Simulation summary

Q: What does r²SCAN give for Zn substituting for Ni (ZnNi) (site 1 of 6) in Ni₆Cu₇Al in Amm2 (8.33% Zn doping)?
A: The average DOS within approximately ±0.4 eV of the Fermi level is 0.724 states/eV per atom, the near-E_F spin polarization is -40.38 %, the net magnetic moment of the simulation cell (spin only) is 3.786 Bohr magnetons and the maximum site-projected spin moment is 0.529 Bohr magnetons.

Task: estimate the rVV10 result for a neutral Pd vacancy (VPd) (site 2 of 2) in PtPd₃Se₈ in C2/m (simulation box of 36 atoms).
Answer: average DOS within approximately ±0.4 eV of the Fermi level 0.402 states/eV per atom

Q: What does r²SCAN give for a neutral Mg vacancy (VMg) in Mg₂Ir₂Al in Immm (simulation box of 30 atoms)?
A: The average DOS within approximately ±0.4 eV of the Fermi level is 0.412 states/eV per atom.

Q: What does r²SCAN give for Ta₂NbVW₂Mo₂ in Cmcm?
A: The average DOS within approximately ±0.4 eV of the Fermi level is 0.754 states/eV per atom and the mixing enthalpy with respect to Cmmm TaNbWMo and Cmmm TaVWMo is 12.18 meV per atom.

Q: What does HSE06 give for Ir substituting for In (IrIn) in indium monotelluride in Fm3̄m (1/16 substitution)?
A: The average DOS within approximately ±0.4 eV of the Fermi level is 0.347 states/eV per atom.

Task: estimate the HSE06 result for Y substituting for Ta (YTa) (site 1 of 2) in 6R-tantalum diselenide in R3m (1/8 substitution) (remark: doubtful: the cells may differ in a second way, such as a distortion that only some of them made, so their differences needn't come from the stated change).
Answer: average DOS within approximately ±0.4 eV of the Fermi level 0.341 states/eV per atom

Task: estimate the HSE12 result for Ge substituting for Ni (GeNi) in L10 NiFe in P4/mmm (25% Ge doping).
Answer: average DOS within approximately ±0.4 eV of the Fermi level 0.328 states/eV per atom, near-E_F spin polarization -38.84 %, net magnetic moment of the simulation cell (spin only) 13.89 Bohr magnetons and maximum site-projected spin moment 3.246 Bohr magnetons

Task: estimate the optB88-vdW result for PtZn2Al in P63/mmc.
Answer: average DOS within approximately ±0.4 eV of the Fermi level 0.224 states/eV per atom

Q: What does PBEsol give for a neutral Cu vacancy (site 3 of 4) in Pt2NiCu9 in Cmmm (24-atom cell)?
A: The average DOS within approximately ±0.4 eV of the Fermi level is 0.645 states/eV per atom.

Q: What does LDA give for Sc substituting for Hf (ScHf) in HfNbWC₃ in P3m1 (1/4 substitution)?
A: The average DOS within approximately ±0.4 eV of the Fermi level is 0.280 states/eV per atom.

Task: estimate the rev-vdW-DF2 result for ordered NbWS₃.₅Se₀.₅ in P3m1.
Answer: average DOS within approximately ±0.4 eV of the Fermi level 0.383 states/eV per atom

Task: estimate the HSE06 result for Zn substituting for Ge (4-fold site) in Ti2IrGe2 in C2/m (1 in 12).
Answer: average DOS within approximately ±0.4 eV of the Fermi level 0.415 states/eV per atom